DFT results

When Al₂Pt₂SrBa (space group Pmm2) (superlattice with a 2 + 2 repeat) is calculated with PBE, the ΔEf is -0.8 eV/atom. When WTaS₄ (space group P6̄m2) is calculated with PBE+D3(BJ), the ΔEf is -1.1 eV/atom. We ran PBEsol on Nb₂TaHfC₄ (space group P6̄m2) (superlattice with a 2 + 2 repeat) (remark: doubtful: it includes the strain energy of another functional's geometry) and found that its ΔEf is -0.5 eV/atom. We ran PW91 on NiCoFe₂B₄ (space group Pmm2) (superlattice with a 1 + 1 repeat) (remark: doubtful: it includes the strain energy of another functional's geometry) and found that its ΔEf is -0.3 eV/atom. We ran r2SCAN on HfBiZn (space group P4/mmm) (1 + 1 superlattice) and found that its ΔEf is 0.1 eV/atom. When Zn₃Mg₃SSe₅ (space group Cm) (superlattice with a 2 + 2 repeat) is calculated with PET-MAD-S 1.6 (machine-learned potential), the ΔEf is -1.2 eV/atom. When GaInSb₂ (space group P3m1) (superlattice with a 2 + 2 repeat) is calculated with WC (remark: doubtful: it includes the strain energy of another functional's geometry), the ΔEf is -0.1 eV/atom. When HgInNaSr (space group P4/nmm) (superlattice with a 1 + 1 repeat) is calculated with PBE, the ΔEf is -0.3 eV/atom. When Ga₃In₃P₅As (space group Cm) (superlattice with a 1 + 1 repeat) is calculated with PBE (remark: doubtful: it includes the strain energy of another functional's geometry), the ΔEf is -0.3 eV/atom. When Cd2AsCl (space group P3m1) is calculated with PBEsol, the ΔEf is -0.3 eV/atom. When cubic SnBaO₃ (space group Pm3̄m) is calculated with LDA (remark: doubtful: it includes the strain energy of another functional's geometry), the ΔEf is -2.6 eV/atom. When SnPbSTe (space group Pmm2) is calculated with MACE-MPA-0 (machine-learned potential), the ΔEf is -0.4 eV/atom.